DFT results

Within LDA, a neutral Sn vacancy (site 1 of 5) in ordered Sn0.3125Ge0.375Si0.3125 in P1 (32-atom host supercell, chemical potentials taken from the elemental phases) (remark: doubtful: it includes the strain energy of another functional's geometry) is found to have a formation energy of 2.72 eV. Within HSE06, a neutral Sn vacancy (site 3 of 3) in Sn4S3SeTe4 in Cm (48-atom host supercell, chemical potentials taken from the elemental phases) (remark: doubtful: it includes the strain energy of another functional's geometry) is found to have a formation energy of 0.79 eV. Within r2SCAN-L, a neutral Se vacancy (site 7 of 8) in MoWNb2Se8 in P1 (24-atom host supercell, chemical potentials taken from the elemental phases) (remark: doubtful: it includes the strain energy of another functional's geometry) is found to have a formation energy of 2.46 eV. Within HSE06, a neutral Mg vacancy (14-fold site) in Pd4Mg3Sb in R-3m (32-atom host supercell, chemical potentials taken from the elemental phases) (remark: doubtful: it includes the strain energy of another functional's geometry) is found to have a formation energy of 2.15 eV. Within HSE06, a neutral O vacancy (3-fold site) in Sc2Sr2O5 in C2/m (36-atom host supercell, chemical potentials taken from the elemental phases) is found to have a formation energy of 6.56 eV. Neutral W on the vanadium site in WV2B6 in P6/mmm (27-atom host supercell, chemical potentials taken from the elemental phases) was studied in OFR2 (remark: doubtful: it includes the strain energy of another functional's geometry), where its formation energy equals 2.13 eV. Neutral Ni on the Pd site (next to 6 Ni and 6 Pd) in Ni2Pd3 in C2/c (30-atom cell, Pd-rich growth conditions) was studied in HSE06 (remark: doubtful: it includes the strain energy of another functional's geometry), where its formation energy equals 0.07 eV. Within r²SCAN, a neutral Se vacancy (next to 3 Cr) in TiGaCr3Se8 in R3m (26-atom host supercell, chemical potentials taken from the elemental phases) is found to have a formation energy of 2.43 eV. A neutral Zn vacancy (site 1 of 2) in HfTiIr2Co2Zn2 in P-4m2 (32-atom cell, from the pure elements) was studied in PBEsol, where its formation energy equals 2.96 eV. Within PET-OMat-S (machine-learned potential), a neutral H interstitial in Rb2Ba3Cu2Sb2S10 in C2/m (38-atom cell, from the pure elements) is found to have a formation energy of 0.40 eV. Within HSE06, a neutral Rh vacancy in RhLaAsO in P4/nmm (32-atom host supercell, chemical potentials taken from the elemental phases) (remark: doubtful: it includes the strain energy of another functional's geometry) is found to have a formation energy of 1.54 eV. Within r²SCAN, neutral Zn on the Pd site (site 2 of 4) in ZnPd9Ta2 in P4/mmm (24-atom host supercell, chemical potentials taken from the elemental phases) is found to have a formation energy of 1.36 eV. A neutral N-on-C antisite (site 1 of 2) in Ti2CN in P-1 (24-atom cell, from the pure elements) was studied in SevenNet-l3i5 (machine-learned potential), where its formation energy equals -1.67 eV. Within LDA, a neutral O vacancy (3-fold site) in Pd3MgO6 in Cmmm (40-atom host supercell, chemical potentials taken from the elemental phases) (remark: doubtful: it includes the strain energy of another functional's geometry) is found to have a formation energy of 2.82 eV. Within optB88-vdW, a neutral Ba vacancy (site 1 of 2) in Ba3As2P in P-62m (36-atom cell, from the pure elements) (remark: doubtful: it includes the strain energy of another functional's geometry) is found to have a formation energy of 4.31 eV. Within GAM, neutral Zr on the In site in In2Ni3PdZr2 in P-4m2 (32-atom host supercell, chemical potentials taken from the elemental phases) (remark: doubtful: it includes the strain energy of another functional's geometry) is found to have a formation energy of 1.11 eV. A neutral Nb vacancy in AlAuNb in I4mm (27-atom host supercell, chemical potentials taken from the elemental phases) was studied in TM (remark: doubtful: it includes the strain energy of another functional's geometry), where its formation energy equals 2.00 eV. A neutral As vacancy (site 1 of 3) in In3Ga3N2As4 in Cm (36-atom cell, from the pure elements) was studied in MS-B86bl (remark: doubtful: it includes the strain energy of another functional's geometry), where its formation energy equals 1.92 eV. Within MACE-MPA-0 (machine-learned potential), a neutral Sc interstitial in ScCuIn in P63/mmc (36-atom cell, from the pure elements) is found to have a formation energy of 1.40 eV. A neutral Co vacancy in Ga3Co2Ti3 in P31m (24-atom host supercell, chemical potentials taken from the elemental phases) was studied in r²SCAN, where its formation energy equals 1.00 eV. A neutral Al vacancy in BaAl2Sn2 in I4/mmm (25-atom cell, from the pure elements) was studied in PET-OMat-S (machine-learned potential), where its formation energy equals 0.07 eV. A neutral Se vacancy (site 1 of 2) in Hf3Se2Te4 in P3m1 (36-atom host supercell, chemical potentials taken from the elemental phases) was studied in PET-MAD-S 1.6 (machine-learned potential) (remark: doubtful: it includes the strain energy of another functional's geometry), where its formation energy equals 4.29 eV. Within HSE06, a neutral Fe vacancy (site 2 of 2) in FeLiO3 in P1 (30-atom host supercell, chemical potentials taken from the elemental phases) (remark: not the ground state; doubtful) is found to have a formation energy of 10.36 eV. Within PBEsol, neutral Zn on the Ge site in ZnMn6GeN2 in P4/mmm (40-atom host supercell, chemical potentials taken from the elemental phases) is found to have a formation energy of 0.40 eV. Neutral C on the Si site in V2CSi in P63/mmc (32-atom host supercell, chemical potentials taken from the elemental phases) was studied in optB86b-vdW (remark: doubtful: it includes the strain energy of another functional's geometry), where its formation energy equals 2.51 eV. A neutral La vacancy (14-fold site) in La4Mg3 in P2/m (28-atom cell, Mg-rich growth conditions) was studied in PBEsol, where its formation energy equals 0.99 eV. Within r²SCAN, neutral Mn on the Pd site in PdMnO4 in P21/c (36-atom host supercell, chemical potentials taken from the elemental phases) is found to have a formation energy of -4.71 eV. A neutral Ba vacancy in Au2BaO2 in I41/amd (30-atom host supercell, chemical potentials taken from the elemental phases) was studied in SevenNet-l3i5 (machine-learned potential), where its formation energy equals 4.48 eV. Within AM05, a neutral native Sc interstitial in Sc2S3 in R-3 (30-atom cell, S-rich growth conditions) (remark: doubtful: it includes the strain energy of another functional's geometry) is found to have a formation energy of 2.63 eV. Neutral Al on the Ni site in Al2Au3NiZr2 in P3m1 (32-atom host supercell, chemical potentials taken from the elemental phases) was studied in LDA (remark: doubtful: it includes the strain energy of another functional's geometry), where its formation energy equals 0.63 eV. A neutral O vacancy (next to 1 Ge and 2 Hf) in SnHf2GeO8 in C2/m (36-atom host supercell, chemical potentials taken from the elemental phases) was studied in BLYP (remark: doubtful: it includes the strain energy of another functional's geometry), where its formation energy equals 4.37 eV. Neutral Ag on the Au site (next to 6 Ba and 1 Pd) in AgAu2PdBa6 in R3 (30-atom host supercell, chemical potentials taken from the elemental phases) was studied in PBEsol, where its formation energy equals 1.04 eV.